According to r²SCAN on HSE06 geometries, the Be–B complex (Be_B–B_N) in h-BN in P63/mmc, #194 (at the measured lattice, charge 0, spin 1/2, about Cs symmetry, nucleus: N with 3 B at 1.41 to 1.46 Å, 2.66 Å from the atom with the most spin, mean of 2 alike) (remark: in a test radical the isotropic part was over 25% off the all-electron value) has an isotropic ¹⁴N hyperfine coupling a of 1.83 MHz and an axial ¹⁴N hyperfine coupling b (A∥ = a + 2b) of 1.71 MHz.
According to r²SCAN on r²SCAN+rVV10 geometries, a Hf atom (in C6H17HfN2S; bonded to 2 N and S, and to 2 O of the surface) of the adsorbed product of the step O-Hf(NEtMe)3* + H2S → O-Hf(NEtMe)2(SH)* + HNEtMe (earlier: Hf(NEtMe)4 binds at O-H and loses NEtMe as HNEtMe) on α-cristobalite SiO2 (101) with silanol number αOH = 4.9 nm⁻² (single silanols) (areal coverage of 0.61 per square nanometer) (remark: the product may have lower forms) has a Bader charge of Hf (ground state) of 2.37 e, a Bader charge of Hf (with the core hole, counting its charge) of 2.37 e and an adsorbate's gain of Bader electrons with the core hole (which overstates the charge transfer) of 0.21.